Relaxed structures from a DFT study of C on P's site at the P core of the Lomer edge dislocation in GaP (F-43m)

They can include metastable forms and reference structures, such as a clean host or a free molecule. Learned potentials proposed many of the starting structures, and made any amorphous part.

The defect in the dipole's cell (CGa280P279, charge -1), relaxed in r2SCAN:
560
Lattice="19.1433 -19.3605 -1.9294 19.1434 19.3605 1.9258 0 0 15.4207" pbc="T T T"
Ga 19.105 -17.289 -0.002
P 17.304 -15.854 -0.003
P 21.151 -15.923 -0.002
Ga 19.65 -11.773 -0.002
Ga 23.488 -11.806 -0.003
Ga 15.907 -11.697 -0.001
Ga 12.142 -11.532 -0.001
P 25.49 -10.457 -0.003
P 21.59 -10.389 -0.003
P 10.213 -10.26 -0.001
P 14.075 -10.274 -0.002
P 17.811 -10.344 -0.002
Ga 8.298 -6.419 -0.001
Ga 12.119 -6.418 -0.001
Ga 15.871 -6.315 -0.002
Ga 19.59 -6.228 -0.002
Ga 23.452 -6.207 -0.003
Ga 27.384 -6.122 -0.002
Ga 31.323 -6.121 -0.003
P 10.207 -5.16 -0.001
P 6.461 -5.026 -0.001
P 13.955 -5.026 -0.001
P 17.657 -4.843 -0.002
P 21.468 -4.831 -0.002
P 25.358 -4.769 -0.002
P 33.342 -4.763 -0.001
P 29.354 -4.651 -0.002
Ga 8.994 -1.188 -0.001
Ga 11.417 -1.189 -0.001
Ga 5.316 -0.79 0
Ga 15.092 -0.792 -0.002
Ga 1.454 -0.707 0.002
Ga 18.953 -0.715 -0.002
Ga 22.846 -0.668 -0.002
Ga 26.819 -0.56 0.001
Ga 35.838 -0.628 0.017
Ga 31.925 -0.532 -0.001
P 18.772 -18.643 1.924
Ga 21.382 -14.554 1.921
Ga 17.564 -14.498 1.91
P 23.398 -13.204 1.924
P 15.771 -13.05 1.893
P 19.534 -13.138 1.925
Ga 10.212 -8.974 1.926
Ga 14.066 -8.979 1.919
Ga 17.817 -9.009 1.925
Ga 21.596 -9 1.925
Ga 25.484 -9.024 1.925
Ga 29.351 -9.032 1.924
P 8.278 -7.709 1.927
P 12.143 -7.707 1.926
P 15.944 -7.63 1.925
P 19.684 -7.597 1.926
P 23.53 -7.613 1.925
P 27.418 -7.562 1.925
Ga 10.207 -3.881 1.927
Ga 6.576 -3.717 1.927
Ga 13.837 -3.718 1.926
Ga 17.467 -3.486 1.926
Ga 21.289 -3.454 1.925
Ga 25.234 -3.366 1.925
Ga 33.466 -3.356 1.924
Ga 29.371 -3.211 1.925
P 8.45 -2.428 1.926
P 11.963 -2.428 1.926
P 4.915 -2.13 1.927
P 15.497 -2.13 1.926
P 19.287 -2.067 1.926
P 23.15 -2.034 1.925
P 35.546 -2.023 1.924
P 27.165 -1.925 1.925
P 31.549 -1.904 1.924
Ga 7.846 1.832 1.927
Ga 12.557 1.831 1.926
Ga 3.859 2.016 1.927
Ga 16.536 2.012 1.926
Ga 20.403 2.059 1.925
Ga 24.201 2.122 1.925
Ga 34.298 2.349 1.923
Ga 27.748 2.58 1.926
Ga 31.208 2.77 1.924
P 10.204 2.984 1.926
P 5.975 3.33 1.927
P 14.428 3.329 1.926
P 18.382 3.439 1.926
P 22.209 3.491 1.925
C 32.917 3.749 1.924
P 25.791 3.767 1.925
P 29.386 4.13 1.924
Ga 8.266 7.416 1.926
Ga 12.146 7.416 1.926
Ga 16.066 7.556 1.926
Ga 19.904 7.59 1.925
Ga 23.653 7.691 1.925
Ga 27.415 7.856 1.925
P 10.207 8.882 1.926
P 14.066 8.905 1.926
P 17.966 8.973 1.926
P 21.739 9.025 1.925
P 25.481 9.102 1.925
Ga 19.96 13.145 1.926
Ga 23.685 13.053 1.925
Ga 16.103 13.16 1.927
P 18.084 14.54 1.927
P 21.898 14.522 1.926
Ga 33.024 4.902 3.565
P 17.35 -15.866 3.844
Ga 15.878 -11.716 3.817
Ga 12.17 -11.555 3.819
P 17.795 -10.363 3.842
P 10.23 -10.282 3.841
P 14.075 -10.271 3.847
Ga 26.817 -0.56 3.848
Ga 35.836 -0.627 3.83
P 34.019 0.833 3.815
P 28.28 1.303 3.842
P 30.522 1.358 3.809
Ga 25.67 5.091 3.849
Ga 29.363 5.383 3.844
P 31.337 6.51 3.822
Ga 19.151 -17.295 3.85
P 21.176 -15.92 3.851
Ga 19.647 -11.775 3.85
Ga 23.486 -11.807 3.851
P 25.488 -10.458 3.852
P 21.587 -10.39 3.852
Ga 8.298 -6.419 3.855
Ga 12.12 -6.419 3.853
Ga 15.87 -6.316 3.852
Ga 19.59 -6.228 3.853
Ga 23.452 -6.208 3.852
Ga 27.384 -6.122 3.852
Ga 31.323 -6.121 3.852
P 10.208 -5.161 3.854
P 6.461 -5.026 3.855
P 13.955 -5.026 3.854
P 17.656 -4.844 3.853
P 21.468 -4.831 3.853
P 25.358 -4.769 3.852
P 33.342 -4.763 3.85
P 29.354 -4.651 3.851
Ga 8.994 -1.188 3.854
Ga 11.417 -1.19 3.854
Ga 5.316 -0.79 3.854
Ga 15.092 -0.792 3.853
Ga 1.453 -0.707 3.852
Ga 18.952 -0.716 3.853
Ga 22.845 -0.669 3.853
Ga 31.924 -0.532 3.851
P 7.42 0.514 3.855
P 12.99 0.514 3.854
P 3.51 0.665 3.855
P 16.898 0.664 3.853
P 20.778 0.711 3.853
P 24.674 0.784 3.853
Ga 10.205 4.451 3.853
Ga 6.143 4.714 3.853
Ga 14.265 4.714 3.853
Ga 18.166 4.807 3.853
Ga 21.982 4.852 3.852
P 8.244 5.969 3.854
P 12.167 5.969 3.854
P 16.154 6.158 3.853
P 20.019 6.221 3.853
P 23.729 6.364 3.851
P 27.421 6.575 3.852
Ga 14.073 10.338 3.854
Ga 17.958 10.365 3.853
Ga 21.734 10.367 3.853
Ga 25.491 10.394 3.853
P 23.611 11.737 3.853
P 12.14 11.799 3.854
P 16.026 11.751 3.854
P 19.866 11.773 3.853
Ga 18.26 15.92 3.853
Ga 22.086 15.881 3.853
P 20.267 17.298 3.853
P 32.943 3.795 5.699
P 18.78 -18.645 5.779
Ga 21.388 -14.554 5.779
Ga 17.573 -14.514 5.772
P 23.401 -13.202 5.78
P 19.536 -13.142 5.779
P 15.828 -13.001 5.774
Ga 10.219 -8.987 5.771
Ga 14.067 -8.981 5.776
Ga 17.811 -9.018 5.771
Ga 21.595 -9.002 5.779
Ga 25.483 -9.025 5.779
Ga 29.351 -9.032 5.779
P 8.284 -7.717 5.778
P 12.143 -7.711 5.779
P 15.943 -7.633 5.779
P 19.679 -7.603 5.777
P 23.528 -7.614 5.78
P 27.417 -7.563 5.779
Ga 10.207 -3.882 5.782
Ga 6.577 -3.718 5.783
Ga 13.837 -3.719 5.782
Ga 17.466 -3.488 5.781
Ga 21.287 -3.456 5.781
Ga 25.232 -3.367 5.778
Ga 33.471 -3.356 5.775
Ga 29.361 -3.215 5.779
P 8.451 -2.429 5.781
P 11.964 -2.429 5.782
P 4.916 -2.131 5.782
P 15.496 -2.131 5.781
P 19.285 -2.068 5.781
P 23.147 -2.035 5.781
P 35.543 -2.01 5.763
P 27.16 -1.922 5.777
P 31.543 -1.912 5.771
Ga 7.852 1.832 5.782
Ga 12.557 1.832 5.781
Ga 3.875 2.014 5.781
Ga 16.533 2.012 5.781
Ga 20.396 2.059 5.78
Ga 24.186 2.119 5.779
Ga 34.496 2.124 5.768
Ga 27.72 2.577 5.766
Ga 31.02 2.58 5.77
P 10.206 2.985 5.781
P 5.984 3.33 5.781
P 14.427 3.33 5.781
P 18.378 3.44 5.781
P 22.199 3.492 5.78
P 25.769 3.768 5.777
P 29.361 4.127 5.773
Ga 8.266 7.415 5.781
Ga 12.146 7.416 5.781
Ga 16.066 7.556 5.781
Ga 19.905 7.59 5.78
Ga 23.655 7.69 5.779
Ga 27.418 7.854 5.778
P 10.206 8.882 5.781
P 14.066 8.905 5.781
P 17.966 8.973 5.781
P 21.741 9.025 5.78
P 25.484 9.1 5.78
Ga 19.96 13.145 5.781
Ga 23.685 13.053 5.78
Ga 16.103 13.16 5.78
P 18.084 14.54 5.78
P 21.898 14.522 5.781
Ga 19.158 -17.3 7.708
P 17.358 -15.867 7.708
P 21.178 -15.92 7.708
Ga 19.65 -11.778 7.708
Ga 23.488 -11.806 7.707
Ga 15.901 -11.685 7.709
Ga 12.153 -11.522 7.709
P 25.489 -10.457 7.707
P 21.588 -10.391 7.708
P 10.215 -10.264 7.709
P 14.077 -10.266 7.709
P 17.812 -10.346 7.709
Ga 8.303 -6.428 7.709
Ga 12.119 -6.423 7.709
Ga 15.87 -6.32 7.709
Ga 19.586 -6.235 7.708
Ga 23.451 -6.208 7.707
Ga 27.381 -6.124 7.707
Ga 31.323 -6.122 7.706
P 10.209 -5.164 7.709
P 6.466 -5.032 7.709
P 13.954 -5.03 7.709
P 17.655 -4.847 7.708
P 21.464 -4.835 7.707
P 25.357 -4.769 7.706
P 33.343 -4.763 7.704
P 29.352 -4.654 7.706
Ga 8.995 -1.189 7.709
Ga 11.417 -1.19 7.709
Ga 5.319 -0.791 7.709
Ga 15.091 -0.792 7.708
Ga 1.459 -0.71 7.709
Ga 18.948 -0.716 7.708
Ga 22.836 -0.67 7.708
Ga 35.858 -0.662 7.702
Ga 26.794 -0.57 7.706
Ga 31.916 -0.568 7.705
P 7.423 0.514 7.709
P 12.989 0.514 7.709
P 3.515 0.666 7.71
P 16.896 0.665 7.708
P 20.773 0.712 7.708
P 24.661 0.784 7.708
P 34.036 0.792 7.705
P 28.237 1.301 7.703
P 30.476 1.304 7.704
Ga 10.206 4.451 7.709
Ga 6.146 4.714 7.709
Ga 14.265 4.714 7.709
Ga 18.165 4.808 7.708
Ga 21.98 4.853 7.708
Ga 25.666 5.091 7.705
Ga 33.042 5.074 7.665
Ga 29.356 5.364 7.702
P 8.245 5.969 7.709
P 12.167 5.97 7.709
P 16.154 6.159 7.709
P 20.018 6.222 7.708
P 23.726 6.365 7.707
P 27.422 6.572 7.707
P 31.291 6.565 7.702
Ga 14.074 10.338 7.709
Ga 17.959 10.365 7.708
Ga 21.735 10.366 7.708
Ga 25.492 10.392 7.707
P 23.613 11.736 7.708
P 12.14 11.798 7.709
P 16.026 11.751 7.708
P 19.867 11.773 7.708
Ga 18.257 15.926 7.702
Ga 22.086 15.881 7.707
P 20.267 17.3 7.706
P 18.78 -18.645 9.637
Ga 21.389 -14.554 9.637
Ga 17.574 -14.514 9.643
P 23.401 -13.202 9.635
P 19.536 -13.142 9.637
P 15.829 -13.001 9.643
Ga 10.219 -8.986 9.647
Ga 14.066 -8.981 9.642
Ga 17.811 -9.018 9.646
Ga 21.595 -9.001 9.636
Ga 25.483 -9.025 9.635
Ga 29.351 -9.032 9.635
P 8.284 -7.717 9.641
P 12.143 -7.711 9.639
P 15.943 -7.633 9.639
P 19.679 -7.603 9.639
P 23.528 -7.613 9.635
P 27.417 -7.563 9.635
Ga 10.207 -3.883 9.636
Ga 6.578 -3.719 9.635
Ga 13.837 -3.72 9.636
Ga 17.465 -3.488 9.635
Ga 21.286 -3.456 9.634
Ga 25.229 -3.37 9.635
Ga 33.474 -3.366 9.635
Ga 29.357 -3.221 9.635
P 8.451 -2.429 9.636
P 11.964 -2.43 9.636
P 4.918 -2.131 9.636
P 15.496 -2.131 9.636
P 19.284 -2.068 9.635
P 23.145 -2.035 9.635
P 35.551 -2.026 9.634
P 27.157 -1.925 9.635
P 31.546 -1.923 9.635
Ga 7.853 1.831 9.637
Ga 12.556 1.832 9.636
Ga 3.878 2.013 9.637
Ga 16.532 2.012 9.636
Ga 20.393 2.059 9.636
Ga 24.181 2.119 9.636
Ga 34.515 2.122 9.634
Ga 27.707 2.577 9.635
Ga 31.005 2.578 9.634
P 10.206 2.985 9.636
P 5.985 3.33 9.637
P 14.426 3.33 9.636
P 18.376 3.44 9.636
P 22.196 3.492 9.636
P 25.762 3.772 9.635
P 32.943 3.781 9.634
P 29.353 4.125 9.635
Ga 8.266 7.416 9.637
Ga 12.146 7.417 9.637
Ga 16.066 7.557 9.636
Ga 19.904 7.59 9.636
Ga 23.654 7.69 9.635
Ga 27.416 7.851 9.635
P 10.207 8.882 9.637
P 14.067 8.905 9.637
P 17.966 8.974 9.636
P 21.74 9.026 9.636
P 25.484 9.1 9.635
Ga 19.96 13.147 9.634
Ga 23.686 13.053 9.635
Ga 16.104 13.16 9.635
P 18.083 14.544 9.631
P 21.899 14.523 9.635
Ga 19.152 -17.295 11.566
P 17.351 -15.866 11.571
P 21.176 -15.92 11.564
Ga 19.647 -11.775 11.566
Ga 23.486 -11.807 11.564
Ga 15.878 -11.716 11.6
Ga 12.169 -11.554 11.598
P 25.488 -10.458 11.563
P 17.795 -10.363 11.575
P 21.587 -10.39 11.563
P 10.229 -10.282 11.577
P 14.075 -10.271 11.571
Ga 8.297 -6.419 11.564
Ga 12.12 -6.419 11.565
Ga 15.87 -6.316 11.565
Ga 19.59 -6.228 11.563
Ga 23.452 -6.208 11.563
Ga 27.382 -6.124 11.563
Ga 31.323 -6.122 11.563
P 10.208 -5.161 11.564
P 6.461 -5.026 11.564
P 13.955 -5.026 11.564
P 17.656 -4.844 11.563
P 21.467 -4.831 11.563
P 25.357 -4.768 11.564
P 33.343 -4.763 11.566
P 29.352 -4.653 11.564
Ga 8.995 -1.189 11.564
Ga 11.417 -1.191 11.564
Ga 5.319 -0.792 11.565
Ga 15.091 -0.793 11.563
Ga 1.459 -0.71 11.566
Ga 18.948 -0.716 11.563
Ga 22.836 -0.671 11.563
Ga 35.858 -0.662 11.566
Ga 26.794 -0.57 11.564
Ga 31.916 -0.568 11.564
P 7.423 0.514 11.564
P 12.989 0.514 11.564
P 3.515 0.665 11.565
P 16.896 0.665 11.563
P 20.773 0.711 11.563
P 24.661 0.784 11.563
P 34.037 0.792 11.563
P 28.237 1.301 11.566
P 30.476 1.304 11.565
Ga 10.206 4.451 11.564
Ga 6.146 4.714 11.565
Ga 14.265 4.714 11.564
Ga 18.165 4.808 11.564
Ga 21.98 4.853 11.564
Ga 25.666 5.091 11.566
Ga 33.042 5.074 11.603
Ga 29.356 5.364 11.567
P 8.245 5.969 11.565
P 12.167 5.97 11.564
P 16.154 6.159 11.564
P 20.018 6.221 11.564
P 23.726 6.365 11.564
P 27.422 6.572 11.563
P 31.291 6.565 11.568
Ga 14.074 10.339 11.564
Ga 17.959 10.367 11.564
Ga 21.734 10.368 11.563
Ga 25.492 10.393 11.563
P 23.612 11.737 11.563
P 12.141 11.799 11.564
P 16.026 11.753 11.564
P 19.865 11.777 11.563
Ga 18.265 15.915 11.563
Ga 22.088 15.88 11.563
P 20.269 17.299 11.563
P 18.774 -18.643 13.492
Ga 21.382 -14.554 13.494
Ga 17.565 -14.497 13.505
P 23.398 -13.204 13.491
P 15.772 -13.051 13.524
P 19.534 -13.138 13.491
Ga 10.212 -8.974 13.492
Ga 14.066 -8.979 13.499
Ga 17.817 -9.009 13.492
Ga 21.596 -9 13.491
Ga 25.484 -9.024 13.49
Ga 29.351 -9.032 13.49
P 8.278 -7.709 13.491
P 12.142 -7.707 13.492
P 15.944 -7.63 13.492
P 19.684 -7.597 13.49
P 23.53 -7.613 13.49
P 27.418 -7.562 13.491
Ga 10.206 -3.881 13.492
Ga 6.576 -3.717 13.492
Ga 13.837 -3.718 13.492
Ga 17.466 -3.486 13.491
Ga 21.288 -3.454 13.491
Ga 25.232 -3.367 13.492
Ga 33.471 -3.357 13.494
Ga 29.361 -3.215 13.491
P 8.45 -2.428 13.492
P 11.963 -2.429 13.492
P 4.915 -2.13 13.493
P 15.497 -2.13 13.491
P 19.286 -2.067 13.491
P 23.148 -2.034 13.491
P 35.543 -2.01 13.505
P 27.161 -1.922 13.493
P 31.544 -1.911 13.499
Ga 7.852 1.832 13.492
Ga 12.557 1.831 13.492
Ga 3.876 2.013 13.493
Ga 16.533 2.012 13.491
Ga 20.396 2.058 13.491
Ga 24.186 2.119 13.493
Ga 34.497 2.123 13.5
Ga 27.719 2.577 13.503
Ga 31.019 2.579 13.499
P 10.206 2.984 13.492
P 5.984 3.33 13.492
P 14.427 3.33 13.492
P 18.378 3.44 13.491
P 22.2 3.491 13.491
P 25.769 3.768 13.493
P 29.361 4.127 13.496
Ga 8.266 7.415 13.492
Ga 12.146 7.416 13.492
Ga 16.067 7.556 13.492
Ga 19.905 7.59 13.491
Ga 23.654 7.69 13.492
Ga 27.417 7.854 13.492
P 10.206 8.882 13.492
P 14.067 8.905 13.492
P 17.966 8.974 13.491
P 21.74 9.026 13.491
P 25.484 9.101 13.49
Ga 19.959 13.147 13.493
Ga 23.685 13.053 13.491
Ga 16.104 13.16 13.493
P 18.083 14.544 13.496
P 21.898 14.523 13.491
P 32.943 3.795 13.57
P 7.42 0.514 15.419
P 12.99 0.514 15.419
P 3.51 0.666 15.42
P 16.899 0.665 15.419
P 20.779 0.711 15.418
P 24.674 0.784 15.419
P 28.28 1.305 15.428
Ga 10.205 4.451 15.42
Ga 6.143 4.714 15.42
Ga 14.265 4.714 15.419
Ga 18.166 4.807 15.419
Ga 21.982 4.852 15.419
Ga 25.669 5.091 15.421
Ga 29.362 5.383 15.426
P 8.244 5.969 15.42
P 12.167 5.969 15.419
P 16.154 6.159 15.419
P 20.019 6.221 15.419
P 23.728 6.364 15.419
P 31.335 6.511 15.447
P 27.42 6.575 15.417
Ga 14.074 10.338 15.419
Ga 17.958 10.365 15.419
Ga 21.734 10.367 15.418
Ga 25.491 10.394 15.418
P 23.611 11.737 15.418
P 12.14 11.798 15.42
P 16.026 11.752 15.42
P 19.866 11.773 15.419
Ga 18.257 15.926 15.426
Ga 22.086 15.881 15.419
P 20.267 17.3 15.421
P 34.022 0.834 15.453
P 30.523 1.358 15.46
Ga 33.023 4.902 15.702
